Calculations on a (100)-oriented surface of ordered Mg₀.₂₅Zn₀.₇₅O in Cmcm (film thickness 7.8 Å) with vdW-DF2 yield a work function Φ of 6.39 eV.

Calculations on Cs₂NbCl₄I₂ in I4/mmm with OFR2 yield a calculated energy band gap of 0.00 eV.

Calculations on VPt₆Pd in P4/mmm with r2SCAN yield a unit-cell parameter a of 3.903 Å, a lattice parameter c of 7.810 Å, a density ρ of 18.54 g/cm³, a mean nearest-neighbour (NN) spacing of 2.716 Å and an avg. distance from V to its 12 NNs of 2.721 Å.

Calculations on a (100)-oriented surface of orthorhombic CaPbO₃ (film thickness 11.8 Å) with HISS yield an electron affinity of 5.33 eV.